## MoCuAl2 (space group P4/mmm), +2.4% biaxial strain in the (100) plane
DFT-PBEsol results
DOS within ~0.2 eV of E_F: 0.640 states/eV per atom
average v_F: 3.454 10⁵ m/s
total energy per atom referenced to zero strain: 8.187 meV/atom
mean in-plane stress σ_∥ (positive = tensile): 3.737 GPa

## MnPd5P (space group P4/mmm)
WC results
DOS within ~0.2 eV of E_F: 0.290 states/eV per atom
spin polarization ratio near the Fermi energy: 48.76 %
highest spin moment of any atom: 3.825 μ_B

## W-Pd compound WPd4 (space group I4/m, #87), using the WNi4 cell parameters
DFT-PBEsol results
DOS within ~0.2 eV of E_F: 0.547 states/eV per atom

## Hf-Mn-Co compound Hf5Mn4Co (space group P4/mmm, #123), using the Hf5Ru4Co cell parameters
DFT-HSE06 results
DOS within ~0.2 eV of E_F: 0.482 states/eV per atom
spin polarization ratio near the Fermi energy: 0.66 %
highest spin moment of any atom: 4.148 μ_B

## hexagonal diplatinum silicide, strained +3.38% in shear between [0001] and [1-100]
DFT-HSE06 results
DOS within ~0.2 eV of E_F: 0.164 states/eV per atom

## Hf-Au-Ag compound HfAu4Ag (space group C2/m, #12)
DFT-HSE06 results
DOS within ~0.2 eV of E_F: 0.363 states/eV per atom

## Fe2NiSn (space group P4/mmm), on the lattice of Ir2NiSn
DFT-r2SCAN results
DOS within ~0.2 eV of E_F: 0.586 states/eV per atom
average v_F: 4.522 10⁵ m/s
spin polarization ratio near the Fermi energy: -40.87 %
highest spin moment of any atom: 3.018 μ_B

## In5Sn3 (space group P4/mmm)
DFT-r2SCAN results
remark: doubtful
DOS within ~0.2 eV of E_F: 0.412 states/eV per atom